## (110) LiAg$_2$Ge surface (Fm$\bar{3}$m, no. 225), 9.1 Å film
PBE results
near-Fermi-level density of states (DOS, window half-width ≈ 0.2 eV): 0.332 states/eV per atom

## SrAg2As2 (P4/nmm), (100) surface, 11.0 Å film
LDA results
near-Fermi-level density of states (DOS, window half-width ≈ 0.2 eV): 0.262 states/eV per atom

## Fe, (111) film, about 8 Å thick
PBE results
remark: doubtful
near-Fermi-level density of states (DOS, window half-width ≈ 0.2 eV): 2.330 states/eV per atom

## (10$\bar{1}$0) NiAs-type TiS surface, 8.5 Å film
PBEsol results
near-Fermi-level density of states (DOS, window half-width ≈ 0.2 eV): 1.168 states/eV per atom

## Ti2O, (10-10) film, about 10 Å thick, with Ge for the outermost Ti
PBE results
near-Fermi-level density of states (DOS, window half-width ≈ 0.2 eV): 0.518 states/eV per atom

## (001) C54 TiSi$_2$ surface (Fddd, no. 70), 8.6 Å film
PBE results
near-Fermi-level density of states (DOS, window half-width ≈ 0.2 eV): 0.775 states/eV per atom

## (100) TaNb$_3$V$_2$C$_6$ surface (C2/m, no. 12), 13.8 Å film
PBEsol results
near-Fermi-level density of states (DOS, window half-width ≈ 0.2 eV): 0.459 states/eV per atom

## (010) ordered WSi$_{1.5}$Ge$_{0.5}$ surface (Amm2, no. 38), 9.1 Å film
r²SCAN results
remark: doubtful
near-Fermi-level density of states (DOS, window half-width ≈ 0.2 eV): 0.431 states/eV per atom

## (110) TaVC$_2$ surface (P4/mmm, no. 123), 6.5 Å film
PBEsol results
near-Fermi-level density of states (DOS, window half-width ≈ 0.2 eV): 0.643 states/eV per atom

## YIn$_3$, (111) film, about 11 Å thick, with Tl for the outermost In
PBE results
remark: doubtful
near-Fermi-level density of states (DOS, window half-width ≈ 0.2 eV): 0.599 states/eV per atom

## RhPt (P4/mmm), (110) surface, 7.7 Å film
revPBE results
near-Fermi-level density of states (DOS, window half-width ≈ 0.2 eV): 1.635 states/eV per atom

## (11$\bar{2}$0) VSiC$_2$ surface (P3m1, no. 156), 6.2 Å film
PBEsol results
near-Fermi-level density of states (DOS, window half-width ≈ 0.2 eV): 0.455 states/eV per atom

## CoNi$_2$Si$_6$ (P$\bar{3}$m1, no. 164)
vdW-DF results
near-Fermi-level density of states (DOS, window half-width ≈ 0.2 eV): 0.177 states/eV per atom

## (010) ScNiSi surface (Pnma, no. 62), 6.0 Å film
PBE results
near-Fermi-level density of states (DOS, window half-width ≈ 0.2 eV): 0.651 states/eV per atom

## SnGeSi (Ima2, no. 46)
PBE results
near-Fermi-level density of states (DOS, window half-width ≈ 0.2 eV): 0.087 states/eV per atom

## (100) RuNiGe$_2$ surface (P2$_1$, no. 4), 14.3 Å film
PBE+rVV10L results
near-Fermi-level density of states (DOS, window half-width ≈ 0.2 eV): 0.465 states/eV per atom

## (110) RhNiAl$_2$ surface (P4/mmm, no. 123), 8.3 Å film
optB88-vdW results
near-Fermi-level density of states (DOS, window half-width ≈ 0.2 eV): 0.392 states/eV per atom

## (110) zinc-blende GaBi surface (F$\bar{4}$3m, no. 216), 6.7 Å film
PBEsol results
near-Fermi-level density of states (DOS, window half-width ≈ 0.2 eV): 0.177 states/eV per atom

## (001) HfTi$_2$V$_2$N$_5$ surface (Immm, no. 71), 15.0 Å film
PBE results
near-Fermi-level density of states (DOS, window half-width ≈ 0.2 eV): 0.592 states/eV per atom

## α-YAl$_3$
PBE results
near-Fermi-level density of states (DOS, window half-width ≈ 0.2 eV): 0.340 states/eV per atom

## ordered NiGe$_{0.5}$Si$_{0.5}$ (P2$_1$, no. 4)
r2SCAN+rVV10 results
near-Fermi-level density of states (DOS, window half-width ≈ 0.2 eV): 0.367 states/eV per atom

## IrCoAl$_2$, (110) film, about 8 Å thick
r²SCAN results
near-Fermi-level density of states (DOS, window half-width ≈ 0.2 eV): 0.550 states/eV per atom

## (010) ordered PdGe$_{0.5}$Si$_{0.5}$ surface (Pmc2$_1$, no. 26), 18.5 Å film
PBE results
near-Fermi-level density of states (DOS, window half-width ≈ 0.2 eV): 0.379 states/eV per atom

## ordered Hf$_{0.5}$Ti$_{0.5}$N (P4/mmm, no. 123)
PBEsol results
near-Fermi-level density of states (DOS, window half-width ≈ 0.2 eV): 0.417 states/eV per atom
⟨v$_F$⟩: 7.248 10⁵ m/s